At the r²SCAN level, Mg3V2O8 (Cmce) shows an optical dielectric constant calculated with r2SCAN of 3.57. At the r²SCAN level, La2SiO5 (P21/c) shows an optical dielectric constant calculated with r2SCAN of 3.63. According to r²SCAN, Mg2VO4Cl (Pbcm) has an optical dielectric constant calculated with r2SCAN of 3.10. At the r²SCAN level, Zr3TiMo8O32 (C2) shows an optical dielectric constant calculated with r2SCAN of 4.79. According to r²SCAN, Ga2Te5 (I4/m) has an optical dielectric constant calculated with r2SCAN of 13.10. According to r²SCAN, Zn3Ta2O8 (C2/c) has an optical dielectric constant calculated with r2SCAN of 4.15. According to r²SCAN, Ag2MgSnTe4 (I-4) has an optical dielectric constant calculated with r2SCAN of 9.35. According to r²SCAN, Ga2Ge2O7 (P21/c) has an optical dielectric constant calculated with r2SCAN of 3.37. According to r²SCAN, Ca2CdSe3 (Cc) has an optical dielectric constant calculated with r2SCAN of 4.32. According to r²SCAN, Cd2Nb2O7 (Fd-3m) has an optical dielectric constant calculated with r2SCAN of 5.84. According to r²SCAN, Sc2MoO6 (P321) has an optical dielectric constant calculated with r2SCAN of 5.39. According to r²SCAN, Na3Ca2BiO6 (Fddd) has an optical dielectric constant calculated with r2SCAN of 3.52. At the r²SCAN level, Cu3Ta7O19 (P63/m) shows an optical dielectric constant calculated with r2SCAN of 6.07. At the r²SCAN level, ordered CdTe0.5Se0.5 (P-4m2) shows an optical dielectric constant calculated with r2SCAN of 7.15. According to r²SCAN, Cd2Ge2As3P (C2) has an optical dielectric constant calculated with r2SCAN of 13.23. According to r²SCAN, KAg3Te2 (C2/m) has an optical dielectric constant calculated with r2SCAN of 8.36. At the r²SCAN level, AgAl5Se8 (F-43m) shows an optical dielectric constant calculated with r2SCAN of 7.24. At the r²SCAN level, Ag2HgSiSe3S (Cm) shows an optical dielectric constant calculated with r2SCAN of 8.18. At the r²SCAN level, ZrSeS (P21/m) shows an optical dielectric constant calculated with r2SCAN of 9.25. According to r²SCAN, InSbO3 (R-3) has an optical dielectric constant calculated with r2SCAN of 5.74. According to r²SCAN, Zn5In2S8 (I-4m2) has an optical dielectric constant calculated with r2SCAN of 5.56. At the r²SCAN level, LiCN5H2 (P21/c) shows an optical dielectric constant calculated with r2SCAN of 2.70. At the r²SCAN level, Ag2CdGeS4 (Pna21) shows an optical dielectric constant calculated with r2SCAN of 6.26. At the r²SCAN level, Sr-åkermanite (Sr2MgSi2O7) shows an optical dielectric constant calculated with r2SCAN of 2.71.